Computed values

Compound	Case	Method	Remark	Sr 3d initial-state CLS (binding-energy scale, perfect-crystal reference) of one atom at a distance of 2.8 Å from the defect centre [eV]	Ti 2p initial-state CLS (binding-energy scale, perfect-crystal reference) of one atom at a distance of 4.4 Å from the defect centre [eV]	Initial-state contribution to the Sr 3d XPS binding-energy shift from the pristine crystal, averaged over 2 atoms 4.8 Å from the defect centre [eV]	Sr 3d initial-state CLS (binding-energy scale, perfect-crystal reference) of one atom at a distance of 4.9 Å from the defect centre [eV]
antiferrodistortive SrTiO3	defect pair of a Sc substitutional on Ti and a Sc substitutional on Ti, charge 0	r2SCAN	such values missed their lab check, which had only other elements	-0.15	-0.35	0.03	-0.31